DFT results

Q: What does r²SCAN+rVV10 give for rhombohedral Sr14Sn3As12 (space group R3)?
A: The gap slope with pressure is 10.4 meV/GPa, the computed gap slope with log volume is -0.44 eV, the computed least direct gap slope with log volume is -0.26 eV and the hydrostatic bulk modulus is 42.5 GPa.

Task: estimate the r²SCAN+U result for Eu2BiFeO7 (space group Imma).
Answer: electrons per atom (filled shells, Bi 6p) 1.1, band centre from the Fermi level (filled shells, Bi 6p) -5.39 eV, electrons per atom (filled shells, Fe 3d) 5.6, band centre from the Fermi level (filled shells, Fe 3d) -6.38 eV, electrons per atom (filled shells, O 2p) 4.9 and band centre from the Fermi level (filled shells, O 2p) -3.27 eV